Crystal  System  Functional  Remark  Result
monoclinic hafnium(IV) oxide  Sn<sub>Hf</sub>-N<sub>O</sub>, lowest-energy structure taken separately for each charge  HSE  its two charges lie on unlike sites or axes; not checked against measurements  thermodynamic transition level ε(+1/-1) relative to the valence band maximum at a hydrostatic volumetric strain of -1.5% 1.750 eV; thermodynamic transition level ε(+1/-1) relative to the valence band maximum at a hydrostatic volumetric strain of +1.5% 1.730 eV; CTL (+1/-1) referenced to the valence band edge, -2% in-plane biaxial strain on (001) 1.820 eV; ε(+1/-1) − E<sub>VBM</sub> under [100] uniaxial stress at -1% strain 1.770 eV; ε(+1/-1) − E<sub>VBM</sub> under [100] uniaxial stress at +1% strain 1.700 eV
amorphous multicomponent oxide with In, Ga and Zn cations in a mole ratio of 2:1:2  O atom (bonded to 3 In; 2.59 Å from the defect) at an O vacancy holding two H (charge 0; as two H on metals; the missing O was bonded to 3 In and 1 Zn; nearest metals In at 2.0 Å, Zn at 2.1 Å, In at 2.2 Å, In at 2.3 Å and Zn at 3.6 Å)  r²SCAN  not checked against measurements; a learned potential made the glass; with the core hole its sign may differ  initial-state O 1s core-level binding energy shift relative to the O average in the defect-free film -0.33 eV; initial-state O 1s core-level binding energy shift relative to the same atom in the defect-free structure 0.25 eV